We ran r2SCAN on the recoil ejection of GeH from the surface of Ge(100)-(2×1) with one SH and one H on each dimer, all SH on the same side of the dimer row (GeH recoiling as a unit along the outward normal, bound to the surface by 3 Ge–Ge bonds, its Ge initially 2.34 Å below the uppermost atom, 1.28 nm² supercell at 0 K) (remark: Bader's method divides the host's own bonds unreliably) and found that its net Bader charge of the kicked germanium atom prior to recoil is 0.30 e and its avg. Bader charge (bonded Ge neighbors, pre-kick) is 0.11 e.